formula  system  theory  remark  thermochemical threshold energy at 0 K [eV]
gas-phase dissociative ionization e⁻ + Ru(allyl)I → RuI⁺ + allyl + 2 e⁻  -  CCSD(T)//ωB97X-D3(BJ)  not checked against measurements  11.03
the gas-phase dissociative electron attachment e⁻ + Pt(CO)2 → Pt(CO)⁻ + CO  -  r2SCAN-D4//ωB97X-D3(BJ)  not checked against measurements  1.02
the gas-phase dissociative electron attachment e⁻ + SbI → Sb + I⁻  -  PBE0-D3(BJ)//ωB97X-D3(BJ)  not checked against measurements  -0.78
gas-phase ion-pair formation e⁻ + LaCl3(NHMe2) → LaCl3⁻ + HNMe2⁺ + e⁻  -  B2GP-PLYP-D3(BJ)//ωB97X-D3(BJ)  not checked against measurements  8.26
electron-induced ion-pair dissociation of gaseous BCl₃(NH₃) into NH₃⁺ and BCl₃⁻  -  CCSD(T)//ωB97X-D3(BJ)  not checked against measurements  10.63
gas-phase dissociative ionization e⁻ + Si(CH2tBu)F3 → SiF3 + CH2tBu⁺ (rearranged) + 2 e⁻  -  ωB97M-V//ωB97X-D3(BJ)  not checked against measurements  10.68
gas-phase dissociative electron attachment e⁻ + SH(OEt) → S(OEt)⁻ + H  -  PBE0-D3(BJ)//ωB97X-D3(BJ)  not checked against measurements  1.59
dissociative electron ionisation of an isolated IrCl₂(OH) molecule into IrCl₂⁺, neutral OH and 2 outgoing electrons  -  ωB97M-V//ωB97X-D3(BJ)  not checked against measurements; a ground state's spin is unsure  12.55
the gas-phase dissociative ionization e⁻ + Nb(SH)3 → Nb(SH)2⁺ + SH + 2 e⁻  -  B2GP-PLYP-D3(BJ)//ωB97X-D3(BJ)  not checked against measurements; the neutral has a lower form  10.80
gas-phase ion-pair formation e⁻ + SiMe3(NMe2) → SiMe2(NMe2)⁺ + CH3⁻ + e⁻  -  CCSD(T)//ωB97X-D3(BJ)  not checked against measurements  9.24
electron-impact dissociative attachment of TaCl₃Br gas forming TaCl₂Br and Cl⁻  -  ωB97M-V//ωB97X-D3(BJ)  not checked against measurements; a ground state's spin is unsure  0.86
F⁻ formation from gaseous ZrOF₂ by electron-induced ion-pair dissociation, leaving ZrOF⁺  -  r2SCAN-D4//ωB97X-D3(BJ)  not checked against measurements  10.36
the gas-phase ion-pair formation e⁻ + AlCl2(dmp) → AlCl2⁻ + dmp⁺ (rearranged) + e⁻  dmp: 3-dimethylaminopropyl  B2GP-PLYP-D3(BJ)//ωB97X-D3(BJ)  not checked against measurements  7.42
the gas-phase dissociative ionization e⁻ + WOF4(NHMe2) → WF4(NHMe2)⁺ + O + 2 e⁻  -  PBE0-D3(BJ)//ωB97X-D3(BJ)  not checked against measurements  14.18
gas-phase ion-pair formation e⁻ + SnCl2(NMe2) → SnCl(NMe2)⁺ + Cl⁻ + e⁻  -  PBE0-D3(BJ)//ωB97X-D3(BJ)  not checked against measurements; a structure keeps a stray imaginary mode  6.53
electron-impact ion-pair formation from gas-phase Ti(NH₂)₄ yielding Ti(NH₂)₃⁺ and NH₂⁻  -  ωB97M-V//ωB97X-D3(BJ)  not checked against measurements  9.34